formula & case & method & remark & result \\
\hline
amorphous In-Ga oxide (In:Ga = 1:2) & O atom (bonded to 1 In and 2 Ga; 3.85 Å from the defect) at interstitial H (charge -1; as a hydroxyl; nearest metals Ga at 2.3 Å, In at 2.5 Å, In at 2.5 Å, In at 2.8 Å and Ga at 3.1 Å) & HSE06 on r2SCAN geometries & such values missed their lab check; a learned potential made the glass; metals trap two of the electrons, and in HSE06 such forms are almost never as stable as charge +1; includes a lasting rearrangement of the glass & ¹⁷O quadrupole coupling constant (C_Q) -5.52 MHz \\
amorphous Ga-Zn mixed oxide with a molar Ga-to-Zn ratio of 1:1 & O atom (bonded to 1 Ga and 2 Zn; 3.17 Å from the defect) at an O vacancy (charge +2; the missing O was bonded to 4 Zn; nearest metals Zn at 1.8 Å, Zn at 2.1 Å, Zn at 2.4 Å, Zn at 2.5 Å and Ga at 3.0 Å) & DFT (r2SCAN) & such values missed their lab check; a learned potential made the glass & ¹⁷O quadrupole coupling constant (C_Q) 4.75 MHz; quadrupolar asymmetry 0.48 \\
In-Ga-Zn oxide (amorphous, 1:4:1 metal atomic ratio) & O atom (bonded to 3 Ga at 1.83 to 2.10 Å), pristine, quenched model 4 & HSE06 on r2SCAN geometries & such values missed their lab check; a learned potential made the glass & ¹⁷O quadrupole coupling constant (C_Q) 5.67 MHz \\
In-Ga-Zn oxide (amorphous, 1:3:6 metal atomic ratio) & O atom (bonded to 1 In, 2 Ga and 1 Zn; 2.99 Å from the defect) at an O vacancy holding two H (charge 0; as two H on metals; the missing O was bonded to 3 In and 1 Zn; nearest metals Zn at 2.3 Å, In at 2.3 Å, In at 2.4 Å, In at 2.5 Å and In at 3.0 Å) & DFT (r2SCAN) & such values missed their lab check; a learned potential made the glass & ¹⁷O quadrupole coupling constant (C_Q) -2.04 MHz; quadrupolar asymmetry 0.72 \\
amorphous Ga-Zn mixed oxide with a molar Ga-to-Zn ratio of 1:5 & O atom (bonded to 4 Zn at 1.95 to 2.03 Å) (the higher in coupling of 2 such), pristine, quenched model 7 & DFT (r2SCAN) & such values missed their lab check; a learned potential made the glass & ¹⁷O quadrupole coupling constant (C_Q) 2.83 MHz; quadrupolar asymmetry 0.47 \\
amorphous In-Ga-Zn oxide (In:Ga:Zn = 2:3:1) & O atom (bonded to 3 In and 1 Zn at 1.97 to 2.36 Å), defect-free, quenched sample 6 & HSE06 on r2SCAN geometries & such values missed their lab check; a learned potential made the glass & ¹⁷O quadrupole coupling constant (C_Q) -1.68 MHz \\
Ga2O3 in the amorphous state & O atom (bonded to 3 Ga; 3.08 Å from the defect) (the higher in coupling of 2 such) at an O vacancy holding one H (charge +1; as H on metal; the missing O was bonded to 3 Ga; nearest metals Ga at 1.6 Å, Ga at 2.8 Å, Ga at 3.0 Å, Ga at 3.1 Å and Ga at 3.3 Å) & HSE06 on r2SCAN geometries & such values missed their lab check; a learned potential made the glass & ¹⁷O quadrupole coupling constant (C_Q) 6.68 MHz \\
amorphous In-Zn oxide (In:Zn = 5:1) & O atom (bonded to 3 In at 2.07 to 2.14 Å), defect-free, quenched sample 3 & HSE06 on r2SCAN geometries & such values missed their lab check; a learned potential made the glass & ¹⁷O quadrupole coupling constant (C_Q) 5.44 MHz \\
amorphous Ga-Zn oxide (Ga:Zn = 5:1) & O atom (bonded to 2 Ga and 1 Zn; 2.37 Å from the defect) at an O vacancy (charge +2; the missing O was bonded to 3 Ga; nearest metals Ga at 1.8 Å, Ga at 2.4 Å, Ga at 2.6 Å, Ga at 2.9 Å and Ga at 3.3 Å) & HSE06 on r2SCAN geometries & such values missed their lab check; a learned potential made the glass; includes a lasting rearrangement of the glass & ¹⁷O quadrupole coupling constant (C_Q) 6.09 MHz \\
In-Ga-Zn oxide (amorphous, 1:1:4 metal atomic ratio) & O atom (bonded to 2 In and 2 Zn; 3.69 Å from the defect) at interstitial H (charge +1; as a hydroxyl; nearest metals Zn at 2.4 Å, Ga at 2.4 Å, Zn at 2.6 Å, In at 2.7 Å and Ga at 3.3 Å) & LAK on r2SCAN geometries & such values missed their lab check; a learned potential made the glass; includes a lasting rearrangement of the glass & ¹⁷O quadrupole coupling constant (C_Q) -1.84 MHz \\
amorphous Ga-Zn mixed oxide with a molar Ga-to-Zn ratio of 2:1 & O atom (bonded to 3 Ga; 3.00 Å from the defect) at an O vacancy (charge 0; the missing O was bonded to 2 Ga and 1 Zn; nearest metals Ga at 1.2 Å, Ga at 1.5 Å, Zn at 2.7 Å, Ga at 3.5 Å and Zn at 3.6 Å) & HSE06 on r2SCAN geometries & such values missed their lab check; a learned potential made the glass; includes a lasting rearrangement of the glass & ¹⁷O quadrupole coupling constant (C_Q) 5.80 MHz \\
amorphous In-Zn mixed oxide with a molar In-to-Zn ratio of 1:2 & O atom (bonded to 2 In and 3 Zn at 1.96 to 2.46 Å), pristine, quenched model 7 & DFT (r2SCAN) & such values missed their lab check; a learned potential made the glass & ¹⁷O quadrupole coupling constant (C_Q) -2.12 MHz; quadrupolar asymmetry 0.64 \\
In-Ga-Zn oxide (amorphous, 4:1:1 metal atomic ratio) & O atom (bonded to 2 In and 2 Ga; 3.20 Å from the defect) at an O vacancy holding two H (charge +2; as one H on metal and a hydroxyl; the missing O was bonded to 4 In; nearest metals In at 2.1 Å, In at 2.3 Å, In at 2.5 Å, In at 2.6 Å and Ga at 3.3 Å) & HSE06 on r2SCAN geometries & such values missed their lab check; a learned potential made the glass & ¹⁷O quadrupole coupling constant (C_Q) 4.86 MHz \\
InGaZnO4 in the amorphous state & O atom (bonded to 1 In, 1 Ga and 1 Zn; 3.06 Å from the defect) (the higher in coupling of 2 such) at an O vacancy holding one H (charge -1; as H on metal; the missing O was bonded to 2 In and 2 Zn; nearest metals Zn at 1.8 Å, Zn at 2.0 Å, In at 2.1 Å, In at 2.6 Å and Zn at 3.8 Å) & DFT (r2SCAN) & such values missed their lab check; a learned potential made the glass; it may ionize in a larger cell; metals trap two of the electrons, and in HSE06 such forms are almost never as stable as charge +1 & ¹⁷O quadrupole coupling constant (C_Q) 5.13 MHz; quadrupolar asymmetry 0.74 \\
amorphous In-Zn oxide (In:Zn = 1:1) & O atom (bonded to 1 In and 3 Zn; 2.58 Å from the defect) at an O vacancy (charge +2; the missing O was bonded to 2 In and 2 Zn; nearest metals In at 2.4 Å, In at 2.7 Å, Zn at 2.7 Å, Zn at 2.7 Å and Zn at 2.7 Å) & DFT (r2SCAN) & such values missed their lab check; a learned potential made the glass & ¹⁷O quadrupole coupling constant (C_Q) 1.69 MHz; quadrupolar asymmetry 0.61 \\
amorphous In-Ga mixed oxide with a molar In-to-Ga ratio of 3:1 & O atom (bonded to 2 In and 1 Ga; 2.39 Å from the defect) at interstitial H (charge -1; as H on metal; nearest metals In at 1.8 Å, Ga at 2.1 Å, In at 2.7 Å, In at 2.9 Å and In at 3.3 Å) & LAK on r2SCAN geometries & such values missed their lab check; a learned potential made the glass; usually not the lowest form at this charge & ¹⁷O quadrupole coupling constant (C_Q) 3.33 MHz \\
amorphous In-Ga-Zn oxide (In:Ga:Zn = 3:2:1) & O atom (bonded to 2 Ga and 1 Zn; 2.23 Å from the defect) at interstitial H (charge +1; as a hydroxyl; nearest metals Ga at 2.4 Å, Zn at 2.7 Å, In at 2.7 Å, Ga at 2.8 Å and In at 3.2 Å) & HSE06 on r2SCAN geometries & such values missed their lab check; a learned potential made the glass & ¹⁷O quadrupole coupling constant (C_Q) 6.14 MHz \\
amorphous In-Ga mixed oxide with a molar In-to-Ga ratio of 1:5 & O atom (bonded to 1 In and 2 Ga at 1.84 to 2.10 Å), pristine, quenched model 4 & DFT (r2SCAN) & such values missed their lab check; a learned potential made the glass & ¹⁷O quadrupole coupling constant (C_Q) 4.51 MHz; quadrupolar asymmetry 0.42 \\
amorphous In-Ga mixed oxide with a molar In-to-Ga ratio of 2:1 & O atom (bonded to 3 In; 2.95 Å from the defect) at an O vacancy holding one H (charge +1; as H on metal; the missing O was bonded to 2 In and 1 Ga; nearest metals Ga at 1.9 Å, In at 2.1 Å, In at 2.7 Å, In at 3.3 Å and In at 3.5 Å) & HSE06 on r2SCAN geometries & such values missed their lab check; a learned potential made the glass & ¹⁷O quadrupole coupling constant (C_Q) 6.06 MHz \\
amorphous In2O3 & O atom (bonded to 3 In; 3.09 Å from the defect) at an O vacancy with one H 2.8 Å away (charge -1; as H on metal; the missing O was bonded to 4 In; the metals nearest to the vacant site are In at 1.8 Å, In at 2.1 Å, In at 2.1 Å, In at 2.6 Å and In at 3.7 Å) & LAK on r2SCAN geometries & such values missed their lab check; a learned potential made the glass; it may ionize in a larger cell; metals trap two of the electrons, and in HSE06 such forms are almost never as stable as charge +1 & ¹⁷O quadrupole coupling constant (C_Q) 3.59 MHz \\
In-Ga-Zn oxide (amorphous, 2:1:3 metal atomic ratio) & O atom (bonded to 1 In and 2 Zn; to 1 In, 1 Ga and 2 Zn without the defect; 3.53 Å from the defect) at an O vacancy holding one H (charge -1; as H on metal; the missing O was bonded to 2 In and 1 Ga; nearest metals In at 1.9 Å, Ga at 1.9 Å, In at 2.4 Å, Zn at 2.6 Å and Zn at 3.3 Å) & HSE06 on r2SCAN geometries & such values missed their lab check; a learned potential made the glass; it may ionize in a larger cell; metals trap two of the electrons, and in HSE06 such forms are almost never as stable as charge +1 & ¹⁷O quadrupole coupling constant (C_Q) -4.70 MHz \\
amorphous In-Ga oxide (In:Ga = 1:1) & O atom (bonded to 1 In and 2 Ga; to 2 In and 2 Ga without the defect; 2.97 Å from the defect) at an O vacancy (charge +2; the missing O was bonded to 1 In and 3 Ga; nearest metals Ga at 2.2 Å, Ga at 2.3 Å, Ga at 2.3 Å, In at 2.7 Å and Ga at 3.0 Å) & HSE06 on r2SCAN geometries & such values missed their lab check; a learned potential made the glass & ¹⁷O quadrupole coupling constant (C_Q) 4.88 MHz \\